Simulation summary

FeCo6Pt12 [No. 148]
functional: r2SCAN meta-GGA
(ρλ)_max (worst transport axis): 14.7 ×10⁻¹⁶ Ω m²
spin polarization of the current: 58 %

Sr2CaPd4In3 [No. 115]
functional: r2SCAN meta-GGA
(ρλ)_max (worst transport axis): 19.4 ×10⁻¹⁶ Ω m²

LiBa2OsN4 [No. 11]
functional: r2SCAN meta-GGA
(ρλ)_max (worst transport axis): 363 ×10⁻¹⁶ Ω m²

BaAu2GaSn [No. 119]
functional: r2SCAN meta-GGA
(ρλ)_max (worst transport axis): 32.7 ×10⁻¹⁶ Ω m²

Ti3Nb3Pt2 [No. 155]
functional: r2SCAN meta-GGA
(ρλ)_max (worst transport axis): 16.3 ×10⁻¹⁶ Ω m²

Pd2PtCu4 [Immm]
functional: r2SCAN meta-GGA
(ρλ)_max (worst transport axis): 17.8 ×10⁻¹⁶ Ω m²

La2Pt3AuGa4 [No. 115]
functional: r2SCAN meta-GGA
(ρλ)_max (worst transport axis): 28.3 ×10⁻¹⁶ Ω m²

Rh5Zn [No. 65]
functional: r2SCAN meta-GGA
(ρλ)_max (worst transport axis): 11.1 ×10⁻¹⁶ Ω m²
spin polarization of the current: 4 %

NaPd3Ge2 [No. 74]
functional: r2SCAN meta-GGA
(ρλ)_max (worst transport axis): 35.5 ×10⁻¹⁶ Ω m²

SrMg2Ir2 [No. 139]
functional: r2SCAN meta-GGA
(ρλ)_max (worst transport axis): 194 ×10⁻¹⁶ Ω m²

SrMg2Cu2 [No. 139]
functional: r2SCAN meta-GGA
(ρλ)_max (worst transport axis): 12.3 ×10⁻¹⁶ Ω m²

hafnium disilicide (HfSi2) [No. 180]
functional: r2SCAN meta-GGA
(ρλ)_max (worst transport axis): 17.0 ×10⁻¹⁶ Ω m²

Y6AsTe5 [No. 12]
functional: r2SCAN+rVV10
(ρλ)_max (worst transport axis): 35.4 ×10⁻¹⁶ Ω m²

Sr2Rh4IrSb3 [No. 115]
functional: r2SCAN meta-GGA
(ρλ)_max (worst transport axis): 122 ×10⁻¹⁶ Ω m²

Ir3PtGe4 [No. 6]
functional: r2SCAN meta-GGA
(ρλ)_max (worst transport axis): 44.1 ×10⁻¹⁶ Ω m²

Sc4W2Si3C3 [No. 15]
functional: r2SCAN meta-GGA
(ρλ)_max (worst transport axis): 39.8 ×10⁻¹⁶ Ω m²